Simulation summary

r2SCAN+U gives Mn2VF6 [P42/mnm] a V NQCC (absolute value) of 1.65 MHz and a highest V NQR frequency of 0.340 MHz. r2SCAN+rVV10 gives AgHgPaBr6 [P-31c] a Br NQCC (absolute value) of 79.6 MHz and a highest Br NQR frequency of 40.3 MHz. r²SCAN predicts that Ni6GeSb [P4/mmm] has a Sb NQCC (absolute value) of 41.1 MHz and a highest Sb NQR frequency of 12.3 MHz. r²SCAN gives Sc2HfAg [P4/mmm] a Hf NQCC (absolute value) of 433 MHz, a highest Hf NQR frequency of 92.9 MHz, a zz component of the Ag electric-field-gradient tensor in its principal axis system of -5.04 ×10²¹ V/m² and an electric field gradient asymmetry η at the silver nucleus of 0.00. r²SCAN gives Mg3In2Ga2 [C2/m] a Ga NQCC (absolute value) of 17.7 MHz and a highest Ga NQR frequency of 9.72 MHz. r²SCAN predicts that TiMo2Ga2 [P4/mbm] has a Mo NQCC (absolute value) of 2.11 MHz, a highest Mo NQR frequency of 0.633 MHz, a zz component of the Ga electric-field-gradient tensor in its principal axis system of -0.86 ×10²¹ V/m², an electric field gradient asymmetry η at the gallium nucleus of 0.77, a Ga NQCC (absolute value) of 3.56 MHz and a highest Ga NQR frequency of 1.95 MHz. r²SCAN gives CaAu7In2Si2 [C2/m] an In NQCC (absolute value) of 329 MHz, a highest In NQR frequency of 54.7 MHz, a zz component of the Si electric-field-gradient tensor in its principal axis system of 2.21 ×10²¹ V/m² and an electric field gradient asymmetry η at the silicon nucleus of 0.56. r²SCAN gives CaPd4Ge2 [P42/mnm] a Pd NQCC (absolute value) of 74.2 MHz, a highest Pd NQR frequency of 22.2 MHz, a zz component of the Ge electric-field-gradient tensor in its principal axis system of 4.02 ×10²¹ V/m², an electric field gradient asymmetry η at the germanium nucleus of 0.18, a Ge NQCC (absolute value) of 19.1 MHz and a highest Ge NQR frequency of 3.17 MHz. r2SCAN+rVV10 gives KNa2CuBr4 [Cmcm] a Na NQCC (absolute value) of 0.916 MHz, a highest Na NQR frequency of 0.460 MHz, a zz component of the Cu electric-field-gradient tensor in its principal axis system of -0.99 ×10²¹ V/m², an electric field gradient asymmetry η at the copper nucleus of 0.31, a Cu NQCC (absolute value) of 5.26 MHz and a highest Cu NQR frequency of 2.67 MHz. r2SCAN+rVV10 gives BiInSe [Pnma] an In NQCC (absolute value) of 251 MHz, a highest In NQR frequency of 41.9 MHz, a zz component of the Se electric-field-gradient tensor in its principal axis system of -11.1 ×10²¹ V/m² and an electric field gradient asymmetry η at the selenium nucleus of 0.08. r2SCAN+rVV10 gives Cs2GeTe4 [Pnma] a Ge NQCC (absolute value) of 33.2 MHz and a highest Ge NQR frequency of 5.40 MHz. r²SCAN gives Sr(OH)At [Pnma] an O NQCC (absolute value) of 8.10 MHz, a highest O NQR frequency of 2.43 MHz, a zz component of the H electric-field-gradient tensor in its principal axis system of 4.47 ×10²¹ V/m², an electric field gradient asymmetry η at the hydrogen nucleus of 0.01, a H NQCC (absolute value) of 0.309 MHz and a highest H NQR frequency of 0.232 MHz.